First-principles data

r2SCAN gives tetragonal SrLaNi4P4 (P4/nmm, No. 129) a ΔHf of -0.96 eV atom⁻¹.
HSE06 gives GaAsO3 (P63mc) a theoretical direct band gap of 5.14 eV.